Computed values

transition-state theory on r²SCAN+rVV10 (no better than guessing on published processes) run on adsorbate-free TiN(100) paired with non-crystalline SiO₂ bearing 4.1 OH per square nanometre, initial uptake of MoO2Br2 after the inhibitor bis(dimethylamino)dimethylsilane (100 Pa; a full layer wherever it stays), precursor gas at 10 Pa (remark: this method missed its lab check on sticking probabilities; first steps on ideal surfaces, not a film's selectivity; one patch of a glass that a learned potential made; the slab has a lower form; this approach missed its lab check on selectivity) finished: lg of the uptake rate on TiN(100) relative to that on SiO₂, at 250 °C = 4.5